DFT results

When La2Mn3AuSi4 (space group P-4m2, no. 115) is calculated with DFT (r2SCAN) (remark: doubtful), the formation energy is -0.6 eV/atom.